- freestanding (-111)-oriented monoclinic Hf0.5Zr0.5O2 (P21/c) thin film with a thickness of 6 cation layers, Hf and Zr in alternate planes, bare, doped with 1 Ge for Hf per 44 Å² cell, dopants in the middle layers: PBEsol on r2SCAN+rVV10 geometries (remark: not checked against measurements) solution energy (taking up rutile GeO2 and giving off monoclinic HfO2) 1.026 eV per Ge, magnitude of the change on doping in the vacuum-level step 0.02 eV
- isolated slab with 6 metal-atom layers built from bulk ferroelectric Pca21 ZrO2 in the (001) orientation, 1 Ge_Zr per 1×2 surface cell (53 Å²) in cation layer 1 from the P− surface, 2 × (OH⁻ on P+, H⁺ on P−) adsorbed per cell, polar axis ∥ [001]: r2SCAN on r2SCAN+rVV10 geometries (remark: not checked against measurements) solution energy (taking up rutile GeO2 and giving off monoclinic ZrO2) -0.600 eV per Ge